Ag2GeSTe2 (No. 36), (100)-oriented surface, thickness t = 6.5 Å by r2SCAN meta-GGA -> ionization potential 5.33 eV
ScBiO3 (P21/c), (010) surface, 11.1 Å film by HSEsol+SOC -> ionization potential 6.31 eV
ordered InTe0.5Se0.5 (No. 8), 2D sheet, thickness 1 layer by MGGAC (remark: doubtful) -> ionization potential 5.87 eV
Zn2Ge3O8 (No. 12), (100)-oriented surface, thickness t = 9.6 Å by DFT (PBEsol) -> ionization potential 6.61 eV
BiSF (No. 156), 2D sheet, 2 layers thick by rev-vdW-DF2 (remark: doubtful) -> ionization potential 7.17 eV
Cu2SiSSe2 (No. 36), (100)-oriented surface, thickness t = 11.4 Å by DFT-LDA -> ionization potential 5.17 eV
In2SbBi (No. 122), (110)-oriented surface, thickness t = 9.4 Å by HSE06 hybrid DFT -> ionization potential 4.61 eV
KHS (No. 26), (110)-oriented surface, thickness t = 4.1 Å by rSCAN -> ionization potential 4.52 eV
Sr3AsSb (Pmmn), (100) surface, 9.5 Å film by HSE06 hybrid DFT -> ionization potential 3.31 eV
CoBr2 (No. 164), 2D sheet, 4 layers thick by vdW-DF-cx+U+SOC -> ionization potential 6.55 eV
Ca2Cu2PAs (No. 187), (11-20)-oriented surface, thickness t = 8.1 Å by DFT (PBEsol) -> ionization potential 3.78 eV
ZnSnO3 (No. 160), 2D sheet, 2 layers thick by HSE06+D3(BJ) (remark: doubtful) -> ionization potential 5.92 eV
BaCaSn (No. 62), (010)-oriented surface, thickness t = 10.5 Å by r2SCAN+SOC -> ionization potential 2.93 eV
SrCaNF (No. 160), (11-20)-oriented surface, thickness t = 7.2 Å by sX-LDA -> ionization potential 2.90 eV
NaLaTiO4 (No. 129), (100)-oriented surface, thickness t = 9.4 Å by r2SCAN+D3(BJ) -> ionization potential 4.98 eV
InBP2 (R3m), (11-20) surface, 3.6 Å film by r2SCAN meta-GGA -> ionization potential 5.44 eV
WMoS2Se2 (No. 12), 2D sheet, 3 layers thick by rVV10 (remark: doubtful) -> ionization potential 4.68 eV
MgCuAs (No. 186), (10-10)-oriented surface, thickness t = 7.1 Å by HSE06 hybrid DFT -> ionization potential 4.61 eV
AgInSeTe (No. 9), (010)-oriented surface, thickness t = 8.8 Å by r2SCAN meta-GGA -> ionization potential 5.59 eV
AcFBrI, 2D sheet by DFT (PBEsol) (remark: doubtful) -> ionization potential 6.65 eV
CsHO (Pnma), (010) surface, 8.6 Å film by WC -> ionization potential 3.11 eV
h-BN (No. 194), 2D sheet, thickness 1 layer by r2SCAN meta-GGA -> ionization potential 6.05 eV
Pb2CdSnTe4 (No. 160), (11-20)-oriented surface, thickness t = 8.9 Å by HSE06 hybrid DFT -> ionization potential 4.97 eV
CuZrF6 (No. 12), (001)-oriented surface, thickness t = 12.4 Å by r2SCAN+D3(BJ)-ATM -> ionization potential 8.02 eV